gaseous Ru(C6H6)(cod), name: (benzene)(1,5-cyclooctadiene)ruthenium by G0W0@ωB97X-D3(BJ)//ωB97X-D3(BJ) (remark: not checked against measurements) => binding energy of occupied level 25 counted down from the HOMO, degenerate levels counted once 20.6 eV, binding energy of occupied level 26 counted down from the HOMO, degenerate levels counted once 21.2 eV, binding energy of occupied level 27 counted down from the HOMO, degenerate levels counted once 23.2 eV, binding energy of occupied level 28 counted down from the HOMO, degenerate levels counted once 23.7 eV, binding energy of occupied level 29 counted down from the HOMO, degenerate levels counted once 24.1 eV, binding energy of occupied level 30 counted down from the HOMO, degenerate levels counted once 25.1 eV
the reaction Zr(N(CH3)2)4* → Zr(N(CH3)2)3* + N(CH3)2* on Al-terminated D023-ZrAl3(110) by harmonic transition-state theory on rev-vdW-DF2 (remark: this method missed its lab check on barriers) => decadic logarithm of the forward rate coefficient in s⁻¹ at 200 °C 11.1, decadic logarithm of the forward rate coefficient in s⁻¹ at 300 °C 11.4, decadic logarithm of the forward rate coefficient in s⁻¹ at 400 °C 11.6, lg(k_rev/s⁻¹) at 300 °C, site-normalised, unit coverages 0.5, log10 of the reactive sticking probability at 300 °C 0.0
diamond (C), Rh at a substitutional site, charge 0, spin 1/2, about C3v symmetry, nucleus: C with 3 C at 1.49 Å and 1 Rh at 1.83 Å, with the most spin by r2SCAN on HSE06 geometries => ∫(ρ↑ − ρ↓) dV over the atom's Voronoi cell 0.336 electrons
decomposition of Ir(CO)* to Ir* + CO* on Si-terminated IrSi(011), axes b < a < c, pre-dosed with 15.3 Si per nm², 1.57 nm² surface supercell by harmonic transition-state theory on optB88-vdW//rev-vdW-DF2 (remark: the same calculation in rev-vdW-DF2 missed its lab check on clean surfaces' barriers; the surface itself rearranges; an adsorbed state may be short-lived; the barrier may be far too high, as the path may not begin at the reactant's lowest pose; the layer is metastable; only an estimate, as no saddle converged) => lg(k_rev/s⁻¹) at 300 °C, site-normalised, unit coverages 11.0
α-quartz SiO₂ (space group P3₂21), Hf on the Si site complexed with Hf on the Si site, q = +1, S = 1/2, approximately C1 symmetry by HSE => net unpaired spin on all hafnium atoms combined -0.02 electrons, net unpaired spin on all oxygen atoms combined 1.02 electrons, net unpaired spin on all silicon atoms combined 0.00 electrons
hydroxylated m-HfO₂(1̄11) with 2.3 μ1-OH and 2.3 bridging OH per nm², ordered monolayer of the silanetriol C4H12O3Si (O-H* + R-Si(OH)3 → O-Si(OH)2R* + H2O, R = butyl), 2.29 molecules/nm², 1 per cell by rev-vdW-DF2 (remark: this kind of calculation missed its lab check; such changes were mostly too negative; the silanes aren't cross-linked; protons moved, so the layer isn't quite the equation's product; includes a rearrangement of the surface) => work function shift relative to the uncoated surface, from the vacuum potential step in the absence of band bending -1.30 eV
gas-phase dissociative ionization e⁻ + TiPh(OMe)3 → TiPh(OMe)2 + OCH3⁺ (rearranged) + 2 e⁻ by B2GP-PLYP-D3(BJ)//ωB97X-D3(BJ) (remark: not checked against measurements) => thermochemical threshold E_th(0 K) 11.62 eV
Si-I, Te at a substitutional site complexed with Se at a substitutional site, lowest formation energy configuration for each q by HSE => relaxation volume of the defect with charge +2, electron chemical potential at the VBM 18.2 Å^3, Ω_rel for q = +2 with E_F at the conduction-band minimum 12.5 Å^3, dE_f/dε_∥ ((001) biaxial strain, tension positive, charge state +2, E_F = E_VBM) -140 meV/%, strain derivative of the defect formation energy for uniaxial stress along [110] (tensile strain positive), charge state +2, E_F at the VBM, minimum over defect orientations -103 meV/%, formation energy change per unit tensile strain under [110] uniaxial stress, highest value over orientations, q = +2, E_F at the valence band maximum -27 meV/%
wurtzite GaN, interstitial Li complexed with Cd on the Ga site, lowest formation energy configuration for each q by DD-r2SCAN (remark: not checked against measurements) => lowest principal value of the elastic dipole tensor for q = +1, E_F = E_VBM (positive = expansive) 14.8 eV, middle eigenvalue of the elastic dipole tensor, charge state +1, E_F at the valence band maximum (positive for lattice expansion) 17.6 eV, maximum eigenvalue of the elastic dipole tensor P_ij for q = +1 and E_F = E_VBM (positive = expansive) 17.9 eV
wurtzite AlN (space group P6₃mc), O on the N site complexed with C on the N site, charge -1, spin 1/2, about Cs symmetry, nucleus: Al with 4 N at 1.89 to 1.93 Å, 2.94 Å from the atom with the most spin by HSE (remark: this charge is never the stable one; the isotropic part lacks core polarization) => smallest-magnitude principal component of A(²⁷Al) -3.54 MHz, intermediate-magnitude principal component of A(²⁷Al) -12.9 MHz, aluminum-27 A-tensor principal value with the largest magnitude -13.1 MHz
Cu-substituted Ru(101̄1) (one host atom replaced in the top layer) by RPBE on rescaled rev-vdW-DF2 geometries (remark: the same calculation in rev-vdW-DF2 missed its lab check on pure metals) => Cu-for-Ru substitution energy vs. solid copper and ruthenium -0.15 eV, segregation energy relative to the equivalent site 4.4 Å below the surface (negative if this site is favored) -0.99 eV
hexagonal Ta₂AlC (tantalum aluminum carbide) (space group P6₃/mmc), interstitial Ni by RPBE on r2SCAN geometries (remark: not checked against measurements) => E_sol(Ni) vs. bulk Ni 0.06 eV
a Si vacancy with added H near the interface of SiO2 on 4H-SiC(11-20), 2.3 Å into the 4H-SiC from interface 1 by HSE (remark: one site in one model; the passivant doesn't stay bonded at the defect; the defect moves or rebonds away from this site; its rebonding leaves an atom further out short of a bond; its depth differs with its charge) => net magnetic moment (spin only) in charge state +2 1 Bohr magnetons, d_min of the H atom (bond to O, q = +2) 0.961 Å, IAO charge on the hydrogen atom (q = +2) 0.42 e, largest Hirshfeld-projected spin on any one atom, an C atom, charge state +2 0.61 Bohr magnetons
Ni(CO)4 adsorbed on Si-terminated NiSi2(111) precovered with 5.2 I per nm², 1.15 nm² cell by rev-vdW-DF2 => nickel–carbon bond length in the adsorbate 1.81 Å, carbon–oxygen bond length in the adsorbate 1.15 Å
H₃PO₄(aq) + Cd(OH)(TeH)(H₂O)₂(aq) → P(O)(OH)₂(OCd(OH)(H₂O)₂)(aq) + TeH₂(aq), 1 M undissociated species in pure water, implicit solvent only by r2SCAN-D4/SMD//B3LYP-D4 (remark: checked against only a few measurements) => ΔG_rxn at 25 °C 23.1 kJ mol⁻¹
hydroxylated (001) surface of anatase TiO₂ with 4.7 terminal OH groups per nm², surface Ti atom (bonded to 6 O; 1.6 Å below the adsorbate-free surface's top heavy atom) beside reacted MeSO3H (split into CH3O3S (on Ti) and H (on O)), coverage 0.78 × 10¹⁴ cm⁻² by r2SCAN on r2SCAN+rVV10 geometries (remark: the real surface's full reconstruction is left out; other products may be lower) => net Bader charge of the titanium atom in the ground state 2.29 e, Bader charge of Ti with the core hole (hole charge included) 2.10 e
amorphous multicomponent oxide with In, Ga and Zn cations in a mole ratio of 1:3:2, Ga atom (bonded to 4 O; 3.80 Å from the defect) at an O vacancy with one H 3.9 Å away (charge -1; as H on metal; the missing O was bonded to 1 Ga and 3 Zn; the metals nearest to the vacant site are Ga at 1.6 Å, Zn at 1.6 Å, Ga at 2.0 Å, Ga at 3.2 Å and Ga at 3.3 Å) by HSE06 on r2SCAN geometries (remark: such values missed their lab check; a learned potential made the glass; it may ionize in a larger cell; metals trap two of the electrons, and in HSE06 such forms are almost never as stable as charge +1; the sign means little, as η is near 1) => C_Q(⁷¹Ga) -17.5 MHz
insertion channel of the gas-phase GeH₂ + ScCl₃ reaction leading to Sc(GeH₂Cl)Cl₂ by r2SCAN-D4//ωB97X-D3(BJ) (remark: the same calculation in ωB97M-V missed its lab check on transition metals' reaction enthalpies; the bond is only partly broken in the product) => Δ_rH(298 K) -151.5 kJ mol⁻¹
alpha-Al2O3 (space group R-3c), Ge on Al's site next to Si on Al's site, charge -1, spin 1/2, about C3 symmetry, nucleus: Al with 6 O at 1.87 to 2.07 Å, 2.87 Å from the atom with the most spin by DD-PBE0 on HSE06 geometries (remark: this charge is never the stable one; the isotropic part lacks core polarization) => isotropic component of the aluminum-27 hyperfine interaction 35.5 MHz, ²⁷Al dipolar hyperfine coupling b (A_∥ = a_iso + 2b) 5.55 MHz
reaction AlH2(N(CH3)3)* → AlH2* + N(CH3)3* on Al/Cu-terminated η2-CuAl(001) (axes b < c < a) by harmonic transition-state theory on rev-vdW-DF2 (remark: this method missed its lab check on barriers) => decadic logarithm of the forward rate coefficient in s⁻¹ at 200 °C 5.8, decadic logarithm of the forward rate coefficient in s⁻¹ at 300 °C 7.2, decadic logarithm of the forward rate coefficient in s⁻¹ at 400 °C 8.2, lg(k_rev/s⁻¹) at 300 °C, site-normalised, unit coverages 6.8
amorphous multicomponent oxide with In, Ga and Zn cations in a mole ratio of 3:2:1, Zn atom (neighbours O at 2.00, 2.05, 2.06 and 2.07 Å; H at 1.71 Å; nearest metal In at 3.08 Å; 1.71 Å from the defect) at an O vacancy with one H 2.9 Å away (charge -1; as H on metal; the missing O was bonded to 1 In, 1 Ga and 2 Zn; the metals nearest to the vacant site are Ga at 1.7 Å, In at 1.9 Å, Zn at 2.2 Å, Zn at 2.3 Å and In at 3.6 Å) by r2SCAN ΔSCF (remark: not checked against measurements; a learned potential made the glass; it may ionize in a larger cell; metals trap two of the electrons, and in HSE06 such forms are almost never as stable as charge +1; without the cell's charged background, about 0.2 eV higher per unit of positive charge) => Zn 2p core-level shift (CLS) from the mean Zn binding energy in the pristine film -0.39 eV
HCO on the Ir(111) surface at a hexafluoroacetylacetonate precoverage of 1.9 nm⁻², 1.61 nm² cell, hfac: hexafluoroacetylacetonate by r2SCAN+rVV10//rev-vdW-DF2 (remark: the same calculation in rev-vdW-DF2 missed its lab check on clean surfaces; the clean surface's cell may differ in width) => adsorption energy difference from the bare surface (positive if weaker) 0.06 eV
vacancy of O at the head-to-tail 90° domain wall on (011) in polar orthorhombic (Pca21) Hf0.5Zr0.5O2, a twin that exchanges b and c, by the operation (a,c,b), cations ordered in planes that alternate along a, charge 0, defect at (0.25, 0.75, 0.75) of the non-polar parent's cell, 3-fold O site, one defect per 75 Å² of wall, wall moving with oxygen staying in its cation tetrahedron by LDA on r2SCAN+rVV10 geometries (remark: not checked against measurements; the wall slides freely from some places) => overall activation energy for the domain wall to cross the defect, easier direction 0.345 eV, overall DW propagation barrier across the defect site (harder direction) 0.347 eV
α-Ge, P at a substitutional site complexed with As at a substitutional site, spin state with total moment 1 μB for defect charge +1 and 0 μB for defect charge 0, metastable form of the defect at charge 0 by HISS + one-dimensional multiphonon theory with HSE06 coupling (remark: the pair isn't bound at some charges; from an extrapolated curve; other routes probably dominate; such values missed their lab check badly, and real capture can be far faster) => electron capture cross-section σ_n at 300 K via direct multiphonon emission, defect charge q = +1 before capture 2.2e-15 cm²
Li/Y co-doped rocksalt ZnO with 16.7% Li and 16.7% Y on the cation sites, cell and ions relaxed to zero stress, single Zn₃₂Li₈Y₈O₄₈ SQS cell by HSE06 on r2SCAN+rVV10 geometries (remark: this method missed its lab check) => theoretical energy band gap (counting any defect levels) 3.6 eV
clean monoclinic ZrO₂(001), ordered monolayer of the alcohol C8H18O (R-OH → RO* + H*, R = octyl, H* on a surface anion), 3.73 molecules/nm², 1 per cell by r2SCAN+rVV10 on rev-vdW-DF2 geometries (remark: this kind of calculation missed its lab check; such changes were mostly too negative; the surface may rebuild to a lower form) => work function shift relative to the uncoated surface, from the vacuum potential step in the absence of band bending -1.13 eV
chromium at the coincidence-lattice interface of rhodium (111) with the titanium-terminated (111) face of TiN, area per solute 1.00 nm², supercell with 16:13 surface cells, rotation angle 13.9°, in-plane strains in TiN of -0.4% and -0.4% by RPBE (remark: the same calculation in r2SCAN missed its lab check; an idealized interface, with no sites tried inside the TiN; the conductor would break within itself first) => free-surface minus interface segregation energy per solute atom (Rice-Wang, negative = embrittling), with the solute on the TiN fracture surface 1.30 eV
clean MgO(100) surface, C atom (bonded to H, O and 2 C; one of 4 alike) of intact adsorbed Ti(OiPr)4, coverage 0.57 × 10¹⁴ cm⁻² by r2SCAN ΔSCF on r2SCAN+rVV10 geometries (remark: not checked against measurements) => core-level C 1s binding-energy shift (relative to C bonded to H, O and 2 C in gaseous Ti(OiPr)4) -0.96 eV, initial-state part of the C 1s shift (relative to C bonded to H, O and 2 C in gaseous Ti(OiPr)4) -0.10 eV, final-state (screening) part of the C 1s shift (relative to C bonded to H, O and 2 C in gaseous Ti(OiPr)4) -0.86 eV
wet-etch scission of the Si-Si bond SiH(OH)-SiH₂ within the amorphous-silicon model ring SiH(OH)(SiH₂)₅ by OH⁻, associative attack at 1 molar etchant, with 3 more water molecules included explicitly by PBE0-D3(BJ)/SMD//B3LYP-D4 (remark: this method missed its lab check) => G_rel of the reactant complex (RC) at 25 °C, with the infinitely separated reactants set to zero -18.1 kJ mol⁻¹, Gibbs free energy change at 25 °C from the separated reactants to transition state 1 (Si-O bond-forming step) 43.2 kJ mol⁻¹, Gibbs free energy of the first intermediate (adduct) relative to the separated reactants at 25 °C 12.5 kJ mol⁻¹, Gibbs free energy ΔG at 25 °C of the second transition state, in which the Si–Si bond breaks, referenced to infinitely separated reactants 17.1 kJ mol⁻¹, ΔG of the second intermediate vs. separated reactants (bond broken, new group bound to the center, 25 °C) -8.6 kJ mol⁻¹, ΔG(TS3, H transfer) vs. separated reactants at 25 °C -4.4 kJ mol⁻¹
heavily thallium-doped 3C-SiC (F-43m) with 1.56% carbon-site substitution (7.6×10²⁰ cm⁻³), regularly spaced neutral dopants, constrained to the pristine r2SCAN cell, no SO coupling by r²SCAN (remark: not checked against measurements; its carriers are neither clearly free nor bound) => projection of the CBM state onto Tl 2.1 %, conduction band edge spin splitting (minority minus majority) 0.008 eV
GeO₂/Ge(001) stack, O atom (bonded to 2 Ge at 1.74 to 1.80 Å with an angle of 167°; 1.8 Å from the defect's centre; 0.5 Å into the Ge from the interface) at a Ge dangling bond (backed by two Ge and one O) (charge -1; 0.3 Å into the Ge from the interface) in a stack by PBEsol ΔSCF on HSE06 geometries (remark: atoms' shifts narrowly missed their lab check; one small model of the interface) => O 1s core-level shift (CLS) referenced to the same atom in the defect-free cell -0.65 eV, O 1s binding-energy shift excluding final-state screening, vs. the same atom with no defect -0.51 eV, final-state relaxation contribution to the O 1s BE shift vs. the same atom with no defect -0.14 eV
clean InP(110) surface, reaction In(CH3)3(g) → In(CH3)2* + CH3* (dissociative adsorption; In(CH3)2 goes to the P atom and CH3 to the In atom) at two top atoms that face each other across a trough (bare In and bare P), 1.47 nm² surface cell by r2SCAN+rVV10 => zero-point correction to the adsorption energy of the unreacted molecule 0.01 eV, ZPVE correction to the reaction energy from separated reactants to the product 0.01 eV